crystal & system & theory & remark & E$_{TS}$ − E(gas-phase reactant) [eV] \\
\hline
*Si$_2$H$_6$ → *SiH$_3$SiH$_2$ + *H on Rh(111) predosed with fluorine to 11.9 atoms nm⁻² & A = 1.01 nm² & r²SCAN+rVV10//rev-vdW-DF2 & the same calculation in rev-vdW-DF2 missed its lab check on clean surfaces' barriers; the saddle has no imaginary mode on a rigid slab; the slab's lower magnetic state isn't used; a reactant or product has no intact minimum & -1.21 \\
the reaction Ru(acac)2(CO)2* → Ru(acac)(CO)2* + acac* on Ru(0001) precovered with 12.6 Si per nm² & 1.59 nm² cell, acac: acetylacetonate & optB88-vdW//rev-vdW-DF2 & the same calculation in rev-vdW-DF2 missed its lab check on clean surfaces' barriers; the layer has a lower arrangement that the search missed; the search may have missed a lower arrangement of the layer; the path may rise further; only an estimate, as no saddle converged & -0.45 \\
surface reaction H$_2$O* → OH* + H* over Ir(111) in the presence of 3.1 adsorbed acac groups per nm² & 1.61 nm² cell, acac: acetylacetonate & r²SCAN+rVV10//rev-vdW-DF2 & the same calculation in rev-vdW-DF2 missed its lab check on clean surfaces' barriers; the layer has a lower arrangement that the search missed; the barrier may be too high, as the path starts above the reactants' lowest state; counts from the reactant's rearranged layer; the top may be too high, as its layer is in a higher form than the reactant's; the search may have missed a lower arrangement of the layer; any barrier to entering the layer is left out & -0.13 \\
the reaction (CH3)2NNH2* → N(CH3)2* + NH2* on Mo(110) precovered with 1.8 CH2CHCHCH2 per nm² & 1.12 nm² cell & r²SCAN+rVV10//rev-vdW-DF2 & the same calculation in rev-vdW-DF2 missed its lab check on clean surfaces' barriers; the layer has a lower arrangement that the search missed; any barrier to entering the layer is left out & -1.25 \\